Pb2ZrTiO6 (space group R3m), Cu on Ti's site by HSE06 (remark: this charge state isn't settled) => distance between Cu and its nearest neighbor O in the +1 charge state 1.92 angstrom, off-center displacement of Cu (charge state +1) 0.33 angstrom, distance between Cu and its nearest neighbor O in the -1 charge state 1.98 angstrom, off-center displacement of Cu (charge state -1) 0.11 angstrom, distance between Cu and its nearest neighbor O in the -2 charge state 1.99 angstrom, off-center displacement of Cu (charge state -2) 0.07 angstrom
the reaction Al(N(CH3)2)2(iPr-amd)* → Al(N(CH3)2)(iPr-amd)* + N(CH3)2* on Al-terminated θ-CuAl2(001), iPr-amd: N,N'-diisopropylacetamidinate by RPBE//rev-vdW-DF2 (remark: this method puts whole depositions too far uphill) => reaction energy at infinite separation of the adsorbed species -0.31 eV
amorphous Al2O3 bearing 7.2 OH groups per square nanometer, Cl atom (bonded to Si; accepting an H bond from O) of intact adsorbed SiHCl3, surface coverage 0.90 nm⁻² by PBEsol ΔSCF on r²SCAN+rVV10 geometries (remark: its lab check passed, but had no case like this; one small patch, and a learned potential made the glass; the surface is metastable, as it has a lower form; at best metastable, as a reacted form is lower; a bond of the surface opens) => Cl 2p3/2 binding energy (referenced to the vacuum level of the adsorbate-free surface, calibrated to one measured line) 203.66 eV
adsorbed CH3CH2O on Rh(111) by optB88-vdW//rev-vdW-DF2 (remark: the same calculation in rev-vdW-DF2 missed its lab check) => formation energy relative to CH4(g), H2O(g) and H2(g) 1.10 eV
silicon-doped rocksalt GaN, dopant site fraction 6.25%, compensating cation-vacancy site fraction 2.08%, zero external stress, random alloy modelled by one Ga44Si3N48 SQS by LDA (remark: not checked against measurements) => a-axis length 4.166 angstrom
bare Mo(110), reaction Cl* + SiMe3* → SiMe3Cl (ligand's removal by a reducing agent's fragment; following SiMe3Cl → SiMe3* + Cl*; the grafted Si is bonded to three Mo of the surface), 1.12 nm² cell by r²SCAN+rVV10 => Bader net atomic charge on the reacting Si atom, transition state 2.59 e, Bader net atomic charge on the reacting Cl atom, transition state -0.71 e
CoSi2 (space group Fm-3m), freestanding 3.07-nm-thick (111)-oriented thin film, 30-atomic-layer slab, Si-terminated on both sides, unrelaxed spacing of 0.77 Å to the subsurface Co layer, ordered H adlayer (8.2 atoms/nm²) on the top surface, T = 300 K, transport along [10-1], projected onto atomic spheres by r2SCAN => fraction of the ballistic conductance carried by layer 12 from the top (Si) 1.1 %, fraction of the ballistic conductance carried by layer 13 from the top (Si) 1.1 %, fraction of the ballistic conductance carried by layer 14 from the top (Co) 8.0 %, fraction of the ballistic conductance carried by layer 15 from the top (Si) 1.1 %, fraction of the ballistic conductance carried by layer 16 from the top (Si) 1.1 %, fraction of the ballistic conductance carried by layer 17 from the top (Co) 7.7 %
gas-phase dissociative ionization e⁻ + Si(iPr)4 → Si(iPr)3 + iPr⁺ + 2 e⁻ by PBE0-D3(BJ)//ωB97X-D3(BJ) (remark: not checked against measurements) => thermodynamic energy threshold E_thr at 0 K 10.64 eV
gas-phase reaction Si(CH3)3(N(CH3)2) + SiH(NH2)3 → SiH(CH3)3 + Si(NH2)3(N(CH3)2), second reactant: a molecular model of a hydride on nitride; surface modeled: silicon nitride by ωB97X-D3(BJ) => r(Si–N) of the reacting bond in the first reactant 1.74 angstrom, MBO(Si–N) for the reacting bond in the first reactant 1.07, Hirshfeld charge of Si in the first reactant 0.41 e, internuclear distance of the reacting Si–H bond in the second reactant 1.49 angstrom, Mayer bond order (MBO) of the reactive Si–H bond in the second reactant 0.95, Hirshfeld charge on Si in the second reactant 0.42 e
aqueous complex formation ([Hg(NH3)2(H2O)2]^2+ + NH3 = [Hg(NH3)3(H2O)2]^2+) by ωB97M-V/SMD//B3LYP-D4 with 12 explicit outer waters (remark: this method missed its lab check; the method's mean absolute error on like measurements is 1.8 log units) => log₁₀ K_bind (25 °C) 3.2, standard Gibbs free energy of reaction at 25 °C -18.0 kJ mol⁻¹
OsO3F2 → OsO2F2 + O (gas phase) by PBE0-D3(BJ)//ωB97X-D3(BJ) (remark: not checked against measurements) => BDE at 0 K 3.42 eV
a free-standing (110) film of 8 cation layers cut from polar orthorhombic (Pca21) ZrO2, polar axis c, with 1 HF taken up on each face per 37 Å² cell by LDA on r²SCAN+rVV10 geometries (remark: not checked against measurements; sensitive to the arrangement of H) => absolute difference in E_vac between the top and bottom surfaces 0.00 eV
amorphous oxide with a metal composition of In:Ga:Zn = 2:3:1, Ga atom (neighbours O at 1.82, 1.84 and 1.94 Å; nearest metal In at 3.14 Å; 1.57 Å from the defect) with the most spin in its sphere at an O vacancy (charge +1; the missing O was bonded to 2 In and 1 Ga; nearest metals Ga at 1.6 Å, In at 2.5 Å, In at 2.6 Å, Zn at 2.9 Å and Ga at 2.9 Å) by HSE06 on r²SCAN geometries (remark: a learned potential made the glass; this form is never the stable one in HSE06) => site-projected s spin magnetisation (PAW sphere) 0.105 electrons, atomic p spin population (PAW sphere) 0.099 electrons, d-orbital spin population in the atom's PAW sphere 0.013 electrons
Bi-doped anatase TiO2 with 1 Bi on the Ti sublattice and 1 H at interstitial sites per 8 f.u., relaxed to zero stress, lowest-energy configuration sampled, SG P1, axes as in ideal anatase, a ≤ b by LDA (remark: not checked against measurements; the cell is polar, so this may be a frozen ferroelectric's response; includes local shifts around the defects) => ionic polarization P_ion (nominal charges) 7.4 μC/cm²
clean Ru(0001) surface, C atom (in C4H11OSi; bonded to 3 H and Si) of reacted SiMe3(OEt) (split into C4H11OSi (on Ru) and CH3 (on Ru)), surface coverage 0.99 nm⁻² by r²SCAN on r²SCAN+rVV10 geometries (remark: other products may be lower) => Bader effective charge of carbon in the ground state -0.75 e, net Bader charge of the core-ionized carbon atom, core-hole charge included -1.40 e, core-hole-induced increase in the adsorbate's Bader electron count (overestimates CT) 0.60
a bilayer of α-In2Se3-type Ga2Se3 (fourfold side down) on α-In2Se3-type Ga2Se3 (fourfold side up) in AcBbA AcCbA stacking, sites lettered from the bottom, anions in capitals by optB86b-vdW (remark: not checked against measurements; sensitive to the choice of valence shells) => energy relative to AcBbA BaAcB stacking 73.11 meV per unit cell, interlayer distance between facing atomic planes 3.878 angstrom
pristine InP(110), C atom (bonded to 3 H and C) of intact adsorbed EtSH, surface coverage 0.68 nm⁻² by HSE06 ΔSCF on r²SCAN+rVV10 geometries (remark: not checked against measurements) => C 1s XPS chemical shift from C bound to 3 H and one C in gas-phase CH3CH2SH -0.64 eV
gaseous pyrimidine by binary-encounter-Bethe (BEB) theory on Hartree-Fock orbitals with an ωB97M-V threshold (remark: not checked against measurements) => Maxwellian electron-impact ionization rate coefficient at T_e = 2 eV 2.2e-16 m³/s, Maxwellian electron-impact ionization rate coefficient at T_e = 3 eV 1.9e-15 m³/s, Maxwellian electron-impact ionization rate coefficient at T_e = 5 eV 1.3e-14 m³/s, Maxwellian electron-impact ionization rate coefficient at T_e = 10 eV 6.9e-14 m³/s
β-Si3N4 (space group P6_3/m), Ti_Si–Si_N complex, charge +3, Cs symmetry, atom: the defect's Si, with 4 N and 1 Si as neighbours by r2SCAN => largest principal self-force constant with all other atoms frozen 51.2 eV/Å², middle eigenvalue of the on-site force-constant matrix with all other atoms held fixed 34.5 eV/Å², smallest eigenvalue of the on-site force-constant matrix with all other atoms held fixed 21.0 eV/Å²
single Ru atom adsorbed on W(110) precovered with a (2×1) half monolayer of O in threefold hollows by r²SCAN+rVV10 (remark: the adatom is metastable, as it's lower once it enters or rearranges the surface) => nearest-neighbour distance to W at the preferred adsorption site 2.29 angstrom, vertical adatom height in the most favourable adsorption site, referenced to the clean surface's outermost atom 0.60 angstrom, Bader charge at the most stable site -0.36 e, unsigned Hirshfeld spin moment of the adatom in its ground-state adsorption site 0.00 μ_B
otherwise H-covered 4H-SiC(000-1) with bilayer steps, reaction BH3(g) → BH2* + H* (dissociative adsorption; BH2 goes to the C atom and H to the Si atom) at an atom of a step's edge and a top atom bonded to it (bare Si and bare C), 2.62 nm² cell by RPBE//r²SCAN+rVV10 (remark: r2SCAN+rVV10 missed its lab check on barriers) => energy barrier measured from the adsorbed state 0.06 eV, transition-state energy relative to the separated reactants -1.56 eV, reverse barrier 1.16 eV
amorphous indium zinc oxide with an atomic In:Zn ratio of 1:3, O atom (bonded to 2 In and 2 Zn; 2.94 Å from the defect) at an O vacancy (charge +2; the missing O was bonded to 2 In and 2 Zn; nearest metals In at 2.2 Å, Zn at 2.5 Å, Zn at 2.5 Å, In at 2.7 Å and In at 3.2 Å) by r2SCAN (remark: not checked against measurements; a learned potential made the glass; without the cell's charged background, about 0.2 eV higher per unit of positive charge; with the core hole its sign may differ) => initial-state ΔBE(O 1s) vs. the O mean in the defect-free film 0.14 eV, O 1s binding energy shift without final-state effects, relative to the same atom in the absence of the defect 0.08 eV
gas-phase reaction TaCl5(NHMe2) → TaCl5 + HNMe2 by ωB97M(2)//PBE0-D3(BJ) (remark: not checked against measurements) => BDE_298 134.5 kJ mol⁻¹
a free-standing (100) film of 12 cation layers cut from rock salt (Fm-3m) GaN, bare by r²SCAN+rVV10 (remark: not checked against measurements) => mean metal–ligand bond distance ⟨d⟩ in metal layer 1 numbered from the surface and averaged over the two faces 2.100 angstrom, mean metal–ligand bond distance ⟨d⟩ in metal layer 2 numbered from the surface and averaged over the two faces 2.110 angstrom, mean metal–ligand bond distance ⟨d⟩ in metal layer 3 numbered from the surface and averaged over the two faces 2.107 angstrom, mean metal–ligand bond distance ⟨d⟩ in metal layer 4 numbered from the surface and averaged over the two faces 2.108 angstrom, mean metal–ligand bond distance ⟨d⟩ in metal layer 5 numbered from the surface and averaged over the two faces 2.108 angstrom, mean metal–ligand bond distance ⟨d⟩ in metal layer 6 numbered from the surface and averaged over the two faces 2.108 angstrom
interfacial Si in the Ir(111)/N-TiN(111) coincidence interface (N-terminated TiN), 1 solute per 1.02 nm², 16:13 surface unit cell match, twist angle 13.9°, TiN strain 0.8% and 0.8% by PBEsol (remark: the same calculation in r2SCAN missed its lab check; an idealized interface, with no sites tried inside the TiN) => Rice-Wang change in cleavage work per impurity atom (negative when embrittling), impurity left on the TiN side of the cleaved interface -0.19 eV
second transition state in the aqueous cleavage of the Si-O bond of Si(OH)2-O in the ring Si(OH)2O(Si(OH)2O)3 (a cluster model of SiO2) by water, 3 further explicit waters, in pure water, associative path; at this point: H transfer by ωB97M-V/SMD//B3LYP-D4 => Wiberg bond index of the Si–O bond to the leaving group 0.56, IAO net charge q(Si) of the central atom 1.90 e, q_IAO(leaving O) -1.03 e
amorphous phase of InGaZnO4 (270 K/ps quench), O atom (bonded to 2 In and 1 Ga; 3.17 Å from the defect) at an O vacancy holding one H (charge +1; as H on metal; the missing O was bonded to 2 In and 1 Ga; nearest metals Ga at 1.9 Å, In at 2.3 Å, In at 2.6 Å, Zn at 2.8 Å and In at 3.1 Å) by r2SCAN (remark: such values missed their lab check; a learned potential made the glass) => NQCC C_Q for ¹⁷O 4.40 MHz, electric field gradient asymmetry parameter 0.60
amorphous HfO2 with 6.7 OH per nm², reaction InMe3 → InMe2* + Me* (InMe3 = trimethylindium), 1.19 nm² cell, gas at 10 Pa by transition-state theory on rev-vdW-DF2//r²SCAN+rVV10 (remark: this method missed its lab check on sticking probabilities; one patch of a glass that a learned potential made; the product can fall back, so it assumes a further step that takes 1 s; the saddle may be that of another motion; with estimated vibrations) => log10 of the net rate per site in s⁻¹ at 150 °C, ignoring competing reactions -6.8, log10 of the net rate per site in s⁻¹ at 250 °C, ignoring competing reactions -8.3, log10 of the net rate per site in s⁻¹ at 350 °C, ignoring competing reactions -9.4, log10 of the net rate per site in s⁻¹ at 450 °C, ignoring competing reactions -10.1
one Cl atom on free-standing monolayer h-BN with a divacancy by RPBE-D3(0) on r²SCAN+rVV10 geometries (remark: barely checked against measurements) => energy required to remove the atom from its most stable site to the free-atom state 3.76 eV, energy relative to ½ Cl2 (at its deepest site) -2.46 eV, energy relative to an adatom on the pristine sheet (at its deepest site) -3.15 eV
dissociation of adsorbed AlFI into adsorbed AlF and I on the Al/Ir-terminated IrAl(110) surface by rev-vdW-DF2 (remark: this method puts whole depositions too far uphill) => reaction energy at infinite separation of the adsorbed species -0.49 eV
three-coordinated Si defect (2 × Si, 1 × O neighbors) near the interface of Si(001) with Al2O3, 0.6 Å into the Si from interface 1, the upper (001) face of Si against Al2O3, total charge +1, reaction: Si-H + H on an anion → bare Si + H2 by r²SCAN + transition-state theory with a kT/h prefactor (remark: one path at one site in one model; the same calculation in HSE06 missed its lab check) => log10 of the ZPE-corrected forward rate constant in s⁻¹ at 125 °C 1.0, log10 of the ZPE-corrected forward rate constant in s⁻¹ at 400 °C 6.1
an O vacancy in a stack of monoclinic HfO2(010) between Mo(110) electrodes with 5.6 more O per nm², 1.9 Å from the electrode's outer plane at interface 1, at a site bonded to 2 Hf + 1 Mo, 9.4×10¹³ per cm² by r2SCAN (remark: one site in one model; not checked against measurements) => defect formation energy, E_F set by the metal electrode, μ from the total energy of the O2 molecule 4.98 eV, E_scav(O), this site → interstitial in the electrode interior (negative = exothermic) 4.13 eV, energy to move O from this site to the nearer interface (negative if favorable) 1.08 eV